OH-terminated α-cristobalite SiO2(101), 4.9 single SiOH/nm², reaction O-WCl4* + H2S → O-WCl3(SH)* + HCl (co-reactant's ligand exchange; following O-H* + WCl5 → O-WCl4* + HCl; the grafted W is bonded to one O and one OH of the surface), 1.63 nm² surface cell by HSE06-D3(BJ)//r²SCAN+rVV10 with a ωB97M-V cluster correction (remark: not checked against measurements) -> adsorption energy before reaction (negative if bound) -0.81 eV, overall reaction energy, from separated reactants to separated products 0.05 eV, energy of reaction from isolated reactants to adsorbed products, before any product desorbs -0.05 eV, energy needed to release the adsorbed product into the gas phase 0.10 eV